First-principles data

* V2IrCu [P4/mmm, tetragonal]: r2SCAN ρ 11.26 g/cc, mean nearest-neighbor separation 2.629 Å, lattice parameter a 2.696 Å, c-axis length 7.254 Å, average distance from the Ir site to its 12 nearest neighbors 2.656 Å
* Na4HClBr2 [P2/m, monoclinic]: PBEsol formation enthalpy -1.3 eV atom⁻¹
* RbMgBi [P4/nmm, tetragonal]: r2SCAN ρ 4.911 g/cc, mean nearest-neighbor separation 3.259 Å, lattice parameter a 4.975 Å, c-axis length 8.710 Å, average distance from the Bi site to its 4 nearest neighbors 3.001 Å
* WO3 [P-421m]: PBEsol lowest zone-center optical phonon frequency (negative if imaginary) -38.08 cm⁻¹
* RuAu [P4/nmm], on the lattice of NiAu: AM05 calculated VBM–CBM gap 0.0 eV
* Ti2CuPd5 [I4/mmm, tetragonal], biaxially strained by -3.6% in the (001) plane: EAM (force field) (remark: without LO-TO splitting) highest-frequency Γ mode without LO–TO splitting 291 cm⁻¹
* LaCN2I [P21/m, monoclinic]: HSE06+BSE n(589 nm) with excitonic effects 2.474
* Cd2HgZnSe4 [Cm, monoclinic], biaxially strained by -1.6% in the (001) plane: LDA energy relative to the unstrained structure 2.958 meV atom⁻¹, avg. in-plane stress (+ = tension) -1.128 GPa
* Hg2ZnTe3 [Imm2, orthorhombic]: PET-OMAD-S (machine-learned potential) bulk modulus K 43 GPa
* Hg4MgSeTe4 [R3m]: PET-OMAD-S (machine-learned potential) bulk modulus K 42 GPa
* Pd2NiSn [Fm-3m, cubic]: SevenNet-0 (machine-learned potential) average volume per atom 16 Å3/atom
* MgCd3S4 [R3m], -3% biaxial strain in the (10-10) plane: HISS average volume per atom 24 Å3/atom
* Al3GaS4Se2 [Cm, monoclinic], lattice fixed to that of Al3InS4Se2: RS-DDH calculated E_g (direct) 3.776 eV
* Ir2Ni2GeSi [P4mm, tetragonal]: PBEsol c33 391.2 GPa, c44 46.16 GPa, free-carrier plasma energy averaged over all directions 3.430 eV, basal-plane Drude plasma energy ħω_p 3.257 eV, unscreened plasma frequency along c 3.753 eV, direction-averaged ρλ 11.54 10⁻¹⁶ Ω m²
* BSeF [P3m1]: r2SCAN+D3(BJ) lattice parameter a 3.273 Å, ρ 3.831 g/cc, mean nearest-neighbor separation 1.600 Å
* RbZn2BO3Cl2 [R32, rhombohedral], at p = 3 GPa: PBEsol (remark: without LO-TO splitting) highest-frequency Γ mode without LO–TO splitting 1274 cm⁻¹